First-principles data

## Ge2 Si1 Sn1 in P3m1
PET-OMat-S (machine-learned potential) results
lowest Γ-point phonon frequency excluding acoustic modes (imaginary reported as negative): 41.68 cm^-1

## Hg1 Se1 Te1 Zn1 in R3m
PBE results
lowest Γ-point phonon frequency excluding acoustic modes (imaginary reported as negative): 23.50 cm^-1

## magnesium zinc oxide (MgZnO2) in R3m, +1.6% biaxial strain parallel to (0001)
PBEsol results
lowest Γ-point phonon frequency excluding acoustic modes (imaginary reported as negative): 77.03 cm^-1
average electronic part of the relative permittivity: 3.963
polarization-averaged long-wavelength refractive index: 1.991

## wurtzite CdTe in P6_3mc, +2% biaxial strain parallel to (0001)
Stillinger-Weber (force field) results
lowest Γ-point phonon frequency excluding acoustic modes (imaginary reported as negative): 47.42 cm^-1

## lithium niobium tungsten oxide (LiNbWO6) in R3
PBE results
lowest Γ-point phonon frequency excluding acoustic modes (imaginary reported as negative): 113.2 cm^-1
average electronic part of the relative permittivity: 5.674
polarization-averaged long-wavelength refractive index: 2.382
optical anisotropy Δn (ne − no): -0.072

## CuAu-ordered AlGaAs2
PBE results
lowest Γ-point phonon frequency excluding acoustic modes (imaginary reported as negative): 87.43 cm^-1

## hafnium indium nitride (Hf5InN6) in C2/m
MACE-MPA-0 (machine-learned potential) results
lowest Γ-point phonon frequency excluding acoustic modes (imaginary reported as negative): 55.30 cm^-1

## Au-Cu-In-Sn compound Au2Cu2In3Sn in Pmm2
PET-OMat-S (machine-learned potential) results
lowest Γ-point phonon frequency excluding acoustic modes (imaginary reported as negative): 30.65 cm^-1